DFT results

Task: estimate the r2SCAN meta-GGA result for Ta5Nb5W2 intermetallic (C2/m, no. 12).
Answer: a-axis lattice constant 9.842 Å, lattice constant b 4.624 Å and c lattice constant 9.822 Å

Q: What does DFT-LDA give for a C-for-N substitution (CN) (site 2 of 2) in Ga6N2PAs3 (P1, no. 1) (1 in 4)?
A: The near-Fermi-level density of states (DOS, window half-width ≈ 0.4 eV) is 0.128 states/eV per atom.